Computed values

| Formula | System | Method | Remark | Result |
|---|---|---|---|---|
| TS for the homogeneous vapor-phase exchange of ligands that converts RuCl4 and GeH4 into RuHCl3 and GeH3Cl | singlet path | ωB97X-D3(BJ) | spin-contaminated | Ru-Cl distance (breaking bond) 2.32 Å; Ru-Cl Mayer bond order (breaking bond) 0.90; Ge-H distance (breaking bond) 1.78 Å; Ge-H Mayer bond order (breaking bond) 0.31; Ru-H distance (forming bond) 1.60 Å; Ru-H Mayer bond order (forming bond) 0.63 |
| the gas-phase ligand exchange RuOF4 + SiH2Cl2 → RuOClF3 + SiH2ClF | - | ωB97X-D3(BJ) | - | Ru-Cl distance (new bond in the first product) 2.20 Å; Ru-Cl Mayer bond order (new bond in the first product) 1.06; Hirshfeld charge on the Ru in the first product 0.91 e; Si-F distance (new bond in the second product) 1.59 Å; Si-F Mayer bond order (new bond in the second product) 1.11; Hirshfeld charge on the Si in the second product 0.44 e |